Task: estimate the DFT (r2SCAN) result for BaPdAuGa2 (space group P4/nmm).
Answer: mean Bader basin volume (Ba) 25.2 Å³, mean Bader basin volume (Pd) 22.2 Å³, mean Bader basin volume (Au) 28.1 Å³ and mean Bader basin volume (Ga) 17.3 Å³